Calculated properties

crystal, symmetry, system, theory, cleaving energy [J m-2]
TaIrTe4 (tantalum iridium telluride), No. 31, "2D form, 2 layers", r2SCAN+D3(BJ), 0.44
gamma-InSe, R3m, "sheet, 1 layer", PBE+D3(BJ), 0.30
ordered MoSe1.25S0.75, No. 8, "2D form, 1 layer", SevenNet-0+D3(BJ) (machine-learned potential), 0.49
SnPtS2Se2, P2/m, "sheet, 1 layer", DFT (LDA), 0.29
1T-SnSSe, -, "2D form, 3 layers", PET-OMAD-S+D3(BJ) (machine-learned potential), 0.58
AsPTe3, No. 12, "2D form, 2 layers", PET-OMAD-S+D3(BJ) (machine-learned potential), 0.93
ordered GaTe0.5Se0.5, No. 160, "2D form, 2 layers", PBE+D3(BJ), 0.33
GaSe (gallium selenide), No. 187, "2D form, 3 layers", PET-MAD-S 1.6+D3(BJ) (machine-learned potential), 0.32